Calculated properties

When AgInSe2 (I-42d) is measured, the formation enthalpy is -241.8 kJ/mol. PET-OMat-S (machine-learned potential) predicts that chalcopyrite silver indium selenide (space group I$\bar{4}$2d, #122) has a formation enthalpy of -0.43 eV per atom. DFT (PBEsol) predicts that rhombohedral ZnHfO$_{3}$ (space group R3c, #161) has a formation enthalpy of -2.73 eV per atom. DFT (LDA) predicts that tetragonal Al$_{5}$P$_{4}$As (space group I$\bar{4}$, #82) (remark: doubtful: it includes the strain energy of another functional's geometry) has a formation enthalpy of -0.58 eV per atom. PET-OMat-S (machine-learned potential) predicts that orthorhombic Na$_{2}$In$_{3}$Sn$_{3}$ (space group Pmmm, #47) has a formation enthalpy of -0.12 eV per atom. MACE-MPA-0 (machine-learned potential) predicts that tetragonal CuSnO$_{2}$ (space group P4mm, #99) (remark: doubtful: it includes the strain energy of another functional's geometry) has a formation enthalpy of -0.95 eV per atom. Measurements on GaSb (F-43m) find a formation enthalpy of -41.8 kJ/mol (298 K). DFT (LDA) gives zinc-blende GaSb (space group F-43m) (remark: doubtful: it includes the strain energy of another functional's geometry) a formation enthalpy of -0.11 eV per atom. MACE-MPA-0 (machine-learned potential) gives CdMg5O6 (space group R3) a formation enthalpy of -2.48 eV per atom. MACE-MPA-0 (machine-learned potential) gives monoclinic TaWSe$_{4}$ (space group C2/m, #12) (remark: doubtful: it includes the strain energy of another functional's geometry) a formation enthalpy of -0.67 eV per atom. DFT (PBEsol) gives trigonal Pt$_{2}$Ga$_{3}$ (space group P$\bar{3}$m1, #164) a formation enthalpy of -0.61 eV per atom. DFT (LDA) gives trigonal AuGaTe$_{2}$ (space group P3m1, #156) a formation enthalpy of -0.11 eV per atom. SevenNet-0 (machine-learned potential) gives monoclinic Y$_{2}$GeSiO$_{7}$ (space group Cm, #8) a formation enthalpy of -2.95 eV per atom. DFT (PBEsol) predicts that InGaAlPAs2 (space group Pm) has a formation enthalpy of -0.32 eV per atom. As measured, GeTe (R3m) has a formation enthalpy of -7.8 kcal/mol (298 K). DFT (PBE) gives rock-salt germanium telluride (remark: doubtful: it includes the strain energy of another functional's geometry) a formation enthalpy of -0.06 eV per atom. optB88-vdW gives trigonal W$_{2}$Mo$_{2}$Se$_{6}$TeS (space group P3m1, #156) a formation enthalpy of -0.57 eV per atom. MACE-MPA-0 (machine-learned potential) predicts that cubic CuNiCo$_{4}$S$_{8}$ (space group F$\bar{4}$3m, #216) has a formation enthalpy of -0.43 eV per atom. r2SCAN+D3(BJ) predicts that InGaSe2 (space group R3m) (remark: doubtful: it includes the strain energy of another functional's geometry) has a formation enthalpy of -0.64 eV per atom. SevenNet-0 (machine-learned potential) gives monoclinic InGa$_{2}$Sb$_{3}$ (space group Cm, #8) a formation enthalpy of -0.13 eV per atom. PBE+D3(BJ) gives a nanosheet of rhombohedral NbSTe (space group R3m, #160) (1-layer-thick film) a formation enthalpy of -0.67 eV per atom. PET-OMat-S (machine-learned potential) predicts that tetragonal Ni$_{3}$Cu (space group I4/mmm, #139) has a formation enthalpy of 0.03 eV per atom. DFT (LDA) predicts that orthorhombic Ti$_{2}$N$_{2}$O (space group Cmc2$_{1}$, #36) (remark: doubtful: it includes the strain energy of another functional's geometry) has a formation enthalpy of -2.12 eV per atom. PET-OMat-S (machine-learned potential) predicts that monoclinic BaSeS (space group Cc, #9) has a formation enthalpy of -1.39 eV per atom. DFT (r2SCAN) predicts that a nanosheet of rhombohedral BiSbSe$_{3}$ (space group R3m, #160) (1-layer-thick film) (remark: doubtful: it includes the strain energy of another functional's geometry) has a formation enthalpy of -0.33 eV per atom. MACE-MPA-0 (machine-learned potential) predicts that monoclinic Fe$_{2}$CoNiB$_{4}$ (space group Pm, #6) has a formation enthalpy of -0.32 eV per atom. DFT (PBE) predicts that tetragonal PtAu (space group P4/mmm, #123) (remark: doubtful: it includes the strain energy of another functional's geometry) has a formation enthalpy of 0.05 eV per atom. TPSS gives TiSnSiO6 (space group P1) (remark: doubtful: it includes the strain energy of another functional's geometry) a formation enthalpy of -2.41 eV per atom. DFT (PBEsol) predicts that orthorhombic Zn$_{4}$Se$_{3}$Te (space group Amm2, #38) has a formation enthalpy of -0.58 eV per atom. Experimentally, Ta2O5 (β) has a formation enthalpy of -489 kcal/mol, or -3.029 eV/atom (powder, 298.15 K, combustion bomb calorimetry). DFT (PBE) gives orthorhombic tantala (Ta$_{2}$O$_{5}$) (space group Cmmm, #65) (remark: doubtful: it includes the strain energy of another functional's geometry) a formation enthalpy of -2.79 eV per atom. DFT (LDA) predicts that NbMoS3Se (space group Cm) (remark: doubtful: it includes the strain energy of another functional's geometry) has a formation enthalpy of -1.09 eV per atom. PET-MAD-S 1.6 (machine-learned potential) predicts that monoclinic Cs$_{2}$LiGaH$_{5}$F (space group Cm, #8) has a formation enthalpy of -0.73 eV per atom. PET-OMAD-S (machine-learned potential) predicts that rhombohedral RuIr (space group R$\bar{3}$m, #166) has a formation enthalpy of 0.01 eV per atom. DFT (r2SCAN) predicts that Sc2TaNbRu4Si4 (space group Pm) has a formation enthalpy of -0.82 eV per atom. DFT (r2SCAN) predicts that a free-standing 2D crystal of Bi₂SSeTe (space group R3m) (thickness 1 layer) (remark: doubtful: it includes the strain energy of another functional's geometry) has a formation enthalpy of -0.37 eV per atom.